Computed values

## BaYAuSe3 (space group Cmcm), holes
r2SCAN with spin–orbit coupling results
Seebeck coefficient at 300 K (doping 1e+18 per cm³): 427 μV/K
Seebeck coefficient at 300 K (doping 1e+19 per cm³): 237 μV/K
Seebeck coefficient at 300 K (doping 1e+20 per cm³): 95 μV/K
Seebeck coefficient at 300 K (doping 1e+21 per cm³): 40 μV/K

## Pd$_2$As (space group Cmc2$_1$, No. 36), electron carriers
r2SCAN with spin–orbit coupling results
remark: The undoped crystal's own electrons and holes change the coefficient by 10 μV/K or more up to 10²¹ per cm³ at 300 K, up to 10²¹ at 600 K and up to 10²¹ at 900 K, and the second set's often at heavier doping and lower temperature too. Those values hang on the overlap, and on giving electrons and holes the same relaxation time. r2SCAN can close a real gap. HSE06 gives these bands no gap
Seebeck coefficient at 300 K (doping 1e+18 per cm³): -8 μV/K
Seebeck coefficient at 300 K (doping 1e+19 per cm³): -8 μV/K
Seebeck coefficient at 300 K (doping 1e+20 per cm³): -8 μV/K
Seebeck coefficient at 300 K (doping 1e+21 per cm³): -5 μV/K

## Ga$_2$MgSiN$_4$ (space group I$\bar{4}$2m, No. 121), p-type transport
r2SCAN with spin–orbit coupling results
Seebeck coefficient at 300 K (doping 1e+18 per cm³): 588 μV/K
Seebeck coefficient at 300 K (doping 1e+19 per cm³): 392 μV/K
Seebeck coefficient at 300 K (doping 1e+20 per cm³): 214 μV/K
Seebeck coefficient at 300 K (doping 1e+21 per cm³): 129 μV/K

## C$_{12}$H$_6$Li$_2$O$_4$ (space group P2$_1$/c, No. 14), electron carriers
HSE06 with spin–orbit coupling results
Seebeck coefficient at 300 K (doping 1e+18 per cm³): -689 μV/K
Seebeck coefficient at 300 K (doping 1e+19 per cm³): -490 μV/K
Seebeck coefficient at 300 K (doping 1e+20 per cm³): -293 μV/K
Seebeck coefficient at 300 K (doping 1e+21 per cm³): -105 μV/K